{"compound": "MnMgB2O5", "space_group": "P-1", "system": "at 600 K", "method": "r2SCAN+U", "median free path (heat carriers) [nm]": 9.3, "median speed (heat carriers) [km/s]": 3.6, "median lifetime (heat carriers) [ps]": 2.2}
{"compound": "BiAsTeSe2", "space_group": "R3m", "system": "at 300 K", "method": "r2SCAN+rVV10", "cubic forces at classical thermal displacements percent of harmonic": 19, "four phonon percent of heat carrying phonons scattering": 8, "tunnelling percent of conductivity": 15}
{"compound": "Bi5CuS8", "space_group": "C2", "system": "at 300 K", "method": "r2SCAN", "frequency below which heat is carried (50%) [cm-1]": 27, "frequency below which heat is carried (90%) [cm-1]": 92}
{"compound": "2H-SnS2", "space_group": "P-3m1", "method": "r2SCAN+rVV10", "isochoric specific heat at 298 K [J/(g K)]": 0.370}
{"compound": "La2Sr2O5", "space_group": "Cmce", "method": "r2SCAN", "isochoric specific heat at 298 K [J/(g K)]": 0.371}
{"compound": "SrNa2P4O12", "space_group": "P4/nbm", "system": "at 600 K", "method": "r2SCAN", "frequency below which heat is carried (50%) [cm-1]": 90, "frequency below which heat is carried (90%) [cm-1]": 789}
{"compound": "pyrochlore Ru2Dy2O7", "system": "at 600 K", "method": "r2SCAN", "cubic forces at classical thermal displacements percent of harmonic": 20, "four phonon percent of heat carrying phonons scattering": 21, "tunnelling percent of conductivity": 26}
{"compound": "VZrSr2O6", "space_group": "P-1", "method": "r2SCAN+U", "highest phonon frequency [cm-1]": 820, "mean phonon frequency [cm-1]": 312, "Debye temperature of the mean phonon frequency [K]": 598, "widest phonon gap [cm-1]": 117, "zero point energy [meV/atom]": 58.0, "isochoric specific heat at 298 K [J/(g K)]": 0.488}
{"compound": "CaLiAs", "space_group": "Pnma", "method": "r2SCAN", "rms displacement at 298 K (Li, a) [Å]": 0.134, "rms displacement at 298 K (Li, b) [Å]": 0.114, "rms displacement at 298 K (Li, c) [Å]": 0.117, "rms displacement at 298 K (Ca, a) [Å]": 0.093, "rms displacement at 298 K (Ca, b) [Å]": 0.098, "rms displacement at 298 K (Ca, c) [Å]": 0.106}
{"compound": "AgC5O3NH4S", "space_group": "C2", "system": "holes in the valence band", "method": "r2SCAN with spin–orbit coupling", "remark": "The holes are so heavy that they may hop rather than move in bands, which the calculation assumes", "Seebeck coefficient at 900 K (doping 1e+18 per cm³) [μV/K]": 791, "Seebeck coefficient at 900 K (doping 1e+19 per cm³) [μV/K]": 592, "Seebeck coefficient at 900 K (doping 1e+20 per cm³) [μV/K]": 394, "Seebeck coefficient at 900 K (doping 1e+21 per cm³) [μV/K]": 192}
{"compound": "Mo3Y2O12", "space_group": "P-421m", "method": "r2SCAN", "elastic constant (C11) [GPa]": 115, "elastic constant (C12) [GPa]": 46.2, "elastic constant (C13) [GPa]": 39.8, "elastic constant (C33) [GPa]": 113, "elastic constant (C44) [GPa]": 29.8, "elastic constant (C66) [GPa]": 35.0}
{"compound": "CuPd3Zr2", "space_group": "P4mm", "method": "r2SCAN", "electron phonon coupling lambda": 0.17, "three lowest branches share of lambda [%]": 36, "superconducting temperature [K]": 0.00, "superconducting temperature anisotropic [K]": 0.00, "Sommerfeld coefficient with phonon enhancement [mJ/(K² mol of formula units)]": 5.0, "states of both spins at Fermi level [per eV per atom]": 0.30}
{"compound": "α-InCuSe2", "system": "at 300 K", "experimental value": "thermal conductivity = 0.086 W/(cm K), or 8.6 W/(m K) (chalcopyrite)", "method": "r2SCAN", "lattice thermal conductivity [W/(m K)]": 7.7, "isotopically pure lattice thermal conductivity [W/(m K)]": 7.7, "lattice thermal conductivity in 100 nm grains [W/(m K)]": 2.8, "lattice thermal diffusivity [mm²/s]": 4.7, "isochoric heat capacity [MJ/(m³ K)]": 1.62, "heat capacity weighted anharmonic linewidth percent of frequency": 3.2}
{"compound": "zircon-type CeSiO4", "system": "n-type carriers", "method": "r2SCAN with spin–orbit coupling", "remark": "The undoped crystal's own electrons and holes change the coefficient by 10 μV/K or more up to 10¹⁸ per cm³ at 900 K, and the second set's often at heavier doping and lower temperature too. Those values hang on the gap, and on giving electrons and holes the same relaxation time. r2SCAN usually makes a gap too narrow. HSE06 gives these bands a gap of 3.09 eV; The electrons are so heavy that they may hop rather than move in bands, which the calculation assumes", "highest power factor over relaxation time (300 K) [×10¹⁰ W/(m K² s)]": 6.0, "highest power factor over relaxation time (600 K) [×10¹⁰ W/(m K² s)]": 4.3, "highest power factor over relaxation time (900 K) [×10¹⁰ W/(m K² s)]": 3.2}
{"compound": "Ni2Ge", "space_group": "Pnma", "method": "r2SCAN", "remark": "without LO-TO splitting", "top optical phonon [cm-1]": 294}
{"compound": "AgBaSeF", "space_group": "P4/nmm", "system": "holes in the valence band", "method": "HSE06 with spin–orbit coupling", "Seebeck coefficient at 300 K (doping 1e+18 per cm³) [μV/K]": 519, "Seebeck coefficient at 300 K (doping 1e+19 per cm³) [μV/K]": 322, "Seebeck coefficient at 300 K (doping 1e+20 per cm³) [μV/K]": 136, "Seebeck coefficient at 300 K (doping 1e+21 per cm³) [μV/K]": 51}
{"compound": "211 MAX phase AlNb2C", "experimental value": "Debye temperature = 540 K (211 MAX phase, calorimetric)", "method": "r2SCAN", "highest phonon frequency [cm-1]": 642, "mean phonon frequency [cm-1]": 318, "Debye temperature of the mean phonon frequency [K]": 610, "widest phonon gap [cm-1]": 236, "zero point energy [meV/atom]": 59.1, "isochoric specific heat at 298 K [J/(g K)]": 0.358}
{"compound": "ZnHgS2", "space_group": "Pmc21", "method": "HSE06", "electronic permittivity": 6.17, "refractive index": 2.48, "birefringence": 0.054, "reflectance below the gap": 0.182, "electronic polarisability [Å³ per formula unit]": 13.6}
{"compound": "LiHoO2", "space_group": "P21/c", "system": "at 300 K", "method": "r2SCAN", "lattice thermal conductivity (a) [W/(m K)]": 6.9, "lattice thermal conductivity (b) [W/(m K)]": 6.6, "lattice thermal conductivity (c) [W/(m K)]": 5.9}
{"compound": "InSnMoO6", "space_group": "P42nm", "system": "at 300 K", "method": "r2SCAN+U", "cubic forces at classical thermal displacements percent of harmonic": 14, "four phonon percent of heat carrying phonons scattering": 4, "tunnelling percent of conductivity": 3}
{"compound": "CuK2As", "space_group": "Cmcm", "system": "at 300 K", "method": "r2SCAN+rVV10", "lattice thermal conductivity (a) [W/(m K)]": 1.5, "lattice thermal conductivity (b) [W/(m K)]": 1.2, "lattice thermal conductivity (c) [W/(m K)]": 1.5}
{"compound": "Tm2BaO4", "space_group": "Pnma", "method": "r2SCAN", "highest phonon frequency [cm-1]": 587, "mean phonon frequency [cm-1]": 273, "Debye temperature of the mean phonon frequency [K]": 523, "widest phonon gap [cm-1]": 19, "zero point energy [meV/atom]": 50.7, "isochoric specific heat at 298 K [J/(g K)]": 0.274}
{"compound": "TeSe2", "space_group": "C2", "method": "r2SCAN+rVV10 and r2SCAN", "largest longitudinal e [C/m²]": 1.63, "largest longitudinal d [pC/N]": 101, "largest shear d [pC/N]": 154, "size of hydrostatic d [pC/N]": 28.3, "largest longitudinal g [mV m/N]": 286, "largest thickness coupling k2 [%]": 36.3}
{"compound": "TiFeSbO6", "space_group": "P42nm", "method": "r2SCAN+U", "rms displacement at 298 K (Fe, c) [Å]": 0.056, "rms displacement at 298 K (Fe, perpendicular to c) [Å]": 0.068, "rms displacement at 298 K (Ti, c) [Å]": 0.055, "rms displacement at 298 K (Ti, perpendicular to c) [Å]": 0.066, "rms displacement at 298 K (Sb, c) [Å]": 0.048, "rms displacement at 298 K (Sb, perpendicular to c) [Å]": 0.054}
{"compound": "Al16Rh7Sc6", "space_group": "Fm-3m", "method": "r2SCAN", "plasma energy [eV]": 2.2, "root mean square Fermi speed [×10⁶ m/s]": 0.28, "states of both spins at Fermi level [per eV per atom]": 0.36, "electron phonon coupling lambda": 0.39, "transport electron phonon coupling": 0.39, "phonon energy below which half of the transport coupling lies [meV]": 15}
{"compound": "SmPS4", "space_group": "I41/acd", "system": "at 300 K", "method": "r2SCAN", "cubic forces at classical thermal displacements percent of harmonic": 16, "four phonon percent of heat carrying phonons scattering": 6, "tunnelling percent of conductivity": 13}
{"compound": "GaKPH", "space_group": "P3m1", "method": "r2SCAN", "remark": "without LO-TO splitting", "top optical phonon [cm-1]": 1619}
{"compound": "Sn(PO4)F", "space_group": "Pnma", "method": "r2SCAN", "electronic permittivity": 2.71, "ionic permittivity": 3.67, "refractive index": 1.65, "birefringence": 0.088, "reflectance below the gap": 0.060, "electronic polarisability [Å³ per formula unit]": 7.78}
{"compound": "ZnSnB2O6", "space_group": "R-3", "system": "at 600 K", "method": "r2SCAN", "frequency below which heat is carried (50%) [cm-1]": 93, "frequency below which heat is carried (90%) [cm-1]": 288}
{"compound": "HgCuAgSiSe4", "space_group": "I-4", "system": "holes in the valence band", "method": "HSE06 with spin–orbit coupling", "highest power factor over relaxation time (300 K) [×10¹⁰ W/(m K² s)]": 18, "highest power factor over relaxation time (600 K) [×10¹⁰ W/(m K² s)]": 53, "highest power factor over relaxation time (900 K) [×10¹⁰ W/(m K² s)]": 79}
{"compound": "HfNaCsO3", "space_group": "Cmcm", "system": "at 600 K", "method": "r2SCAN", "frequency below which heat is carried in 100 nm grains (50%) [cm-1]": 53, "frequency below which heat is carried in 100 nm grains (90%) [cm-1]": 477}
{"compound": "PbTa4O11", "space_group": "R32", "system": "at 300 K", "method": "r2SCAN", "frequency below which heat is carried in 100 nm grains (50%) [cm-1]": 88, "frequency below which heat is carried in 100 nm grains (90%) [cm-1]": 293}